Calculated properties

Compound, Symmetry, Case, Functional, Remark, Formation energy per atom [eV per atom]
lutetium orthoniobate, "P2_1, monoclinic", -, r2SCAN, doubtful: it includes the strain energy of another functional's geometry, -3.35
Sr2HfSnO6, P4/mmm, -, PBEsol, -, -2.87
Pb7S5Te2, C2/m, -, PBEsol, -, -0.48
SnGe2Te3, "P4/mmm, tetragonal", -, SevenNet-0 (machine-learned potential), -, -0.16
InAl3P3As, Pmm2, -, r2SCAN, doubtful: it includes the strain energy of another functional's geometry, -0.61
SrAl2ZrO6, "R32, rhombohedral", -, PBE, -, -2.95
Al2GaNSb2, "P3m1, trigonal", -, PET-OMat-S (machine-learned potential), -, 0.08
PtSSe, -, freestanding sheet, PBE, -, -0.36